Simulation summary

compound; space group; case; method; remark; result; experiment
AgAlSSe; I2₁2₁2₁, No. 24; -; evGW0@PBEsol; -; "theoretical largest gap near E_F 2.433 eV; theoretical energy gap between occupied and unoccupied states 2.433 eV"; -
GaSO₃H; P-1, No. 2; -; r²SCAN; -; direction-averaged hole mass m_h (harmonic mean) 2.759 m_e; -
low quartz (SiO₂); -; lead dopant on a silicon site, sublattice concentration 1/9; LDA; doubtful; theoretical largest gap near E_F 3.210 eV; undoped SiO2 (quartz, P3121): band gap = 9.0 eV (approximate)
SrBiO₃; R-3, No. 148; -; MACE-MPA-0 (machine-learned potential); -; "stiffness matrix element C44 36.05 GPa; Poisson's ratio from the Hill-averaged bulk and shear moduli 0.329; longitudinal sound speed in the polycrystalline material 4.678 km/s; aggregate shear-wave velocity V_S 2.360 km/s; Debye temperature (elastic) 311.3 K"; -
CaZnAl (100) surface; Imm2, No. 44; d_slab = 6.8 Å; HSE06; -; vacuum work function 3.6 eV; -
MnRh₃Ga₂ (11-20) surface; P-3m1, No. 164; d_slab = 6.3 Å; HSE06; doubtful: it includes the strain energy of another functional's geometry; surface energy per unit area 1.8 J/m2; -
FeRh₂Al₈ (001) surface; Immm, No. 71; d_slab = 16.0 Å; MACE-MPA-0 (machine-learned potential); not the ground state; surface energy per unit area 1.5 J/m2; -
Ga3Al2P4Sb; Imm2; -; PET-MAD-S 1.6 (machine-learned potential); -; formation enthalpy -0.5 eV per atom; -